a-HfO2 (6.7 OH/nm²), reaction O-H* + HfCl4 → O-HfCl3* + HCl at a full inhibitor layer of CF3C2H4SH (bound by CF3C2H4SH + OH* → C3H4SF3* + H2O; 3.3 per nm²), less one molecule per cell,, cell footprint 1.19 nm², gas pressure set to 10 Pa by transition-state theory on optB88-vdW//r2SCAN+rVV10 (remark: not checked against measurements; one patch of a glass that a learned potential made; with estimated vibrations) -> log10 of the net turnover frequency in s⁻¹ at 150 °C, neglecting competing reactions 3.6, log10 of the net turnover frequency in s⁻¹ at 250 °C, neglecting competing reactions 4.1, log10 of the net turnover frequency in s⁻¹ at 350 °C, neglecting competing reactions 4.1